Calculated properties

* tetragonal Nb₅Ge₃: DFT-r2SCAN mean energy of a set of vacancies 1.76 eV
* Sc₇PtSb₃Te₃ (R3), (123̄2) facet: RPBE adsorption energy of H by RPBE -0.41 eV
* AgHg₃InTeS₄ (P1): r2SCAN+rVV10 bulk modulus 54 GPa
* MgTe (Pnnm): DFT-r2SCAN calculated band gap 3.10 eV; vs experiment: MgTe (phase not stated): band gap = 3.49 eV
* KMoTe2 (P-1): r2SCAN+rVV10 calculated band gap 0.76 eV
* GaF₃ (Pm3̄m), (110) facet: DFT-r2SCAN (remark: may be polar) surface energy 2.57 J/m²
* beta-MoSi₂ (P6₂22): r2SCAN+rVV10 calculated band gap 0.15 eV
* Ba₂₄AuZr₅O₃₆ (P1̄): Slack's formula on r2SCAN's elastic constants lattice thermal conductivity at 300 K by Slack's formula 1.1 W/(m K)
* Cu₄Pd₁₂S₇ (I4̄3m), (110) facet: RPBE (remark: on the CuPd2 side of (110), next to Pd) barrier to splitting adsorbed H2 in RPBE 0.11 eV, transition-state energy for splitting H2 in RPBE -0.29 eV, energy of H2's fragments side by side in RPBE -0.44 eV
* CuBS₂ (Pmc2₁): r2SCAN+rVV10 magnetic moment 0.00 μB per atom
* Mg3WN4 (I-43m), interstitial Cu: r2SCAN, against HSE06's band edges defect's deepest level, from the nearer band edge 0.59 eV
* ScZr₂Cu₂ (I4/mmm): DFT-PBEsol density 6.61 g/cm³, energy above competing phases 21 meV/atom, states at Fermi level 1.19 per eV per atom